Computed values

At the r2SCAN meta-GGA level, hexagonal Sc3AuBe3Si2 (space group #189) shows an electrical resistivity of a square nanowire 8 nm wide at 300 K (r2SCAN) of 23.0 μΩ cm. According to r2SCAN meta-GGA, MgBeSi (space group P4/nmm) has an electrical resistivity of a square nanowire 8 nm wide at 300 K (r2SCAN) of 52.9 μΩ cm. At the r2SCAN meta-GGA level, tetragonal YPd5Be2 (space group #139) shows an electrical resistivity of a square nanowire 8 nm wide at 300 K (r2SCAN) of 29.1 μΩ cm. At the r2SCAN meta-GGA level, hexagonal ZrBeSi (space group #194) shows an electrical resistivity of a square nanowire 8 nm wide at 300 K (r2SCAN) of 58.5 μΩ cm. According to r2SCAN meta-GGA, SrGa2 (space group P6/mmm) has an electrical resistivity of a square nanowire 8 nm wide at 300 K (r2SCAN) of 39.1 μΩ cm. At the r2SCAN meta-GGA level, tetragonal LaCu2Si2 (space group #139) shows an electrical resistivity of a square nanowire 8 nm wide at 300 K (r2SCAN) of 27.8 μΩ cm. According to r2SCAN meta-GGA, cubic CuRh2Se4 (space group #227) has an electrical resistivity of a square nanowire 8 nm wide at 300 K (r2SCAN) of 240.9 μΩ cm. According to r2SCAN meta-GGA, hexagonal La2SiI (space group #194) has an electrical resistivity of a square nanowire 8 nm wide at 300 K (r2SCAN) of 44.5 μΩ cm. According to r2SCAN meta-GGA, orthorhombic YbPb2 (space group #65) has an electrical resistivity of a square nanowire 8 nm wide at 300 K (r2SCAN) of 28.1 μΩ cm. According to r2SCAN meta-GGA, rhombohedral LiPt2Ag2 (space group #166) has an electrical resistivity of a square nanowire 8 nm wide at 300 K (r2SCAN) of 8.2 μΩ cm. At the r2SCAN meta-GGA level, trigonal La2CF (space group #164) shows an electrical resistivity of a square nanowire 8 nm wide at 300 K (r2SCAN) of 155.0 μΩ cm. At the r2SCAN meta-GGA level, rhombohedral ordered Ba0.5Sr0.5Cu (space group #160) shows an electrical resistivity of a square nanowire 8 nm wide at 300 K (r2SCAN) of 44.6 μΩ cm. According to r2SCAN meta-GGA, hexagonal BaAuSi (space group #187) has an electrical resistivity of a square nanowire 8 nm wide at 300 K (r2SCAN) of 37.7 μΩ cm. According to r2SCAN meta-GGA, hexagonal SrPd3Tl2 (space group #183) has an electrical resistivity of a square nanowire 8 nm wide at 300 K (r2SCAN) of 10.9 μΩ cm. At the r2SCAN meta-GGA level, cubic CuBeSi (space group #216) shows an electrical resistivity of a square nanowire 8 nm wide at 300 K (r2SCAN) of 16.4 μΩ cm. At the r2SCAN meta-GGA level, W-phase YMgZn2 shows an electrical resistivity of a square nanowire 8 nm wide at 300 K (r2SCAN) of 22.7 μΩ cm.